Calculated properties

Crystal, System, Functional, Remark, Result
amorphous 1:3:2 indium-gallium-zinc oxide, "Ga atom (with a share of the trapped electrons; neighbours O at 1.84, 1.85 and 1.90 Å; nearest metal Ga at 2.66 Å; 1.54 Å from the defect) at an O vacancy (charge 0; the missing O was bonded to 2 Ga and 1 Zn; nearest metals Ga at 1.5 Å, Ga at 1.6 Å, Zn at 1.9 Å, Ga at 3.5 Å and Zn at 3.5 Å)", LAK ΔSCF on r2SCAN geometries, not checked against measurements; a learned potential made the glass, core-electron binding energy shift ΔCEBE of Ga 2p from the Ga mean in the defect-free film -0.10 eV
"hydroxylated β-Ga2O3(010), with 5.8 terminal OH and 5.8 bridging OH per nm²", "O atom (in C5H7O2; bonded to C; accepting 2 H bonds from O) of reacted acetylacetone (enol) (split into C5H7O2 (on Ga) and H (on O)), coverage 0.73 per nm²", PBEsol ΔSCF on r2SCAN+rVV10 geometries, "its lab check passed, but had no case like this; other products may be lower", "O 1s core-level binding energy (CLBE, from the surface's pre-adsorption vacuum level, aligned to one measured peak) 536.85 eV; XPS chemical shift of O 1s from the substrate component 1.08 eV"
the reaction N(CH3)2* → CH3NCH2* + H* on Si-terminated NbSi2(10-12) precovered with 5.9 N per nm², 1.53 nm² cell, harmonic transition-state theory on rev-vdW-DF2, "this method missed its lab check on clean surfaces' barriers; the surface itself rearranges; the layer has a lower arrangement that the search missed; the barrier may be too low, as DFT didn't follow the whole path", "200 °C forward rate constant, log10(k/s⁻¹) 0.9; 300 °C forward rate constant, log10(k/s⁻¹) 3.1; 400 °C forward rate constant, log10(k/s⁻¹) 4.7"
a shorted capacitor of polar (Pca21) Hf0.5Zr0.5O2 (001) between Ti-ended TiN(111) electrodes, "8 cation planes thick, ordered alloy, rock-salt TiN strained to fit the film, abrupt single-domain model, polarization counted from cubic fluorite, with 1/2 F added for each outermost cation at its top interface, polarized toward the top interface", LDA on r2SCAN+rVV10 geometries, not checked against measurements; sensitive to spin; the reference film became distorted at an interface, top-interface CBO shift from the stoichiometric-interface value 0.35 eV
bare β-Si₃N₄ (0001) surface, "O atom (bonded to C, and to Si of the surface; O-C 1.34 Å, O-surface Si 1.65 Å) of intact adsorbed dicobalt hexacarbonyl tert-butylacetylene, coverage 0.67 × 10¹⁴ cm⁻²", PBEsol ΔSCF on r2SCAN+rVV10 geometries, "its lab check passed, but had no case like this; the surface is metastable, as it has a lower form; partly dissociated, with a bond stretched by over 18%; at best metastable, as a reacted form is lower; a bond of the surface opens", "O 1s core-level binding energy (CLBE, from the surface's pre-adsorption vacuum level, aligned to one measured peak) 538.41 eV"
cubic perovskite O₃SrTi, vanadium at the Sr position, DFT-HSE06, less sure for a partly filled d or f shell; the host's gap is unsure; this method missed its lab check, (+3/+2) CTL above the VBM 1.46 eV; (+3/+2) CTL below the CBM 1.87 eV; (+2/+1) CTL above the VBM 1.81 eV; (+2/+1) CTL below the CBM 1.52 eV; (+1/0) CTL above the VBM 2.85 eV; (+1/0) CTL below the CBM 0.49 eV
initially bare m-WO₃(001) after substitution of 3.7 O/nm² by 2 Br per O removed, "reaction O(surface) + Br2(g) → 2 Br(surface) + 1/2 O2(g), 1.08 nm² slab cell", rev-vdW-DF2//r2SCAN+rVV10, not checked against measurements, average reaction energy from zero to this coverage 0.78 eV
gaseous ReS, name: rhenium monosulfide, binary-encounter-Bethe (BEB) theory on G0W0 levels//ωB97X-D3(BJ), not checked against measurements; a ground state's spin is unsure, electron-impact ionisation rate coefficient for Maxwellian electrons at kT = 2 eV 9.3e-16 m³/s; electron-impact ionisation rate coefficient for Maxwellian electrons at kT = 3 eV 5.6e-15 m³/s; electron-impact ionisation rate coefficient for Maxwellian electrons at kT = 5 eV 2.7e-14 m³/s; electron-impact ionisation rate coefficient for Maxwellian electrons at kT = 10 eV 1.1e-13 m³/s
antipolar Pbca ZrO₂ co-doped with 6.25% Nb on the cation sublattice and 3.12% N on the anion sublattice, "no applied stress, one SQS realization with cell contents Zr₃₀Nb₂O₆₂N₂", HSE06 on r2SCAN+rVV10 geometries, not checked against measurements, ΔE relative to the polar Pca2_1 phase -2.8 meV per formula unit
amorphous 5:1:6 indium-gallium-zinc oxide, "Zn atom (neighbours O at 1.93, 1.93 and 1.95 Å; H at 1.68 Å; nearest metal In at 3.15 Å; 1.68 Å from the defect) at interstitial H (charge -1; as H on metal; nearest metals Zn at 1.7 Å, In at 1.9 Å, Zn at 2.2 Å, Zn at 3.3 Å and In at 3.5 Å)", HSE06 on r2SCAN geometries, "such values missed their lab check; a learned potential made the glass; usually not the lowest form at this charge; the sign means little, as η is near 1", ⁶⁷Zn NQCC (C_Q) -13.3 MHz; quadrupolar asymmetry parameter ηQ 0.95
chlorine incorporated in place of oxygen in an amorphous InGaZnO₄ network quenched at 270 kelvin per picosecond, -, HSE06 (relaxed in HSE06), "a learned potential made the glass; not checked against measurements; some of its traps are shallow in r2SCAN, and may ionise in a larger cell", standard deviation among sites of the thermodynamic charge transition level (+1/-1) 0.19 eV
Al diffusion along the Σ7 (111) twist grain boundary in fcc Cu, -, RPBE, the same calculation in r2SCAN missed its lab check, energy of substitutional Al relative to the lowest-energy Al configuration there 0.00 eV; ΔE(Al_Cu–V_Cu) vs. the lowest-energy Al configuration there 0.54 eV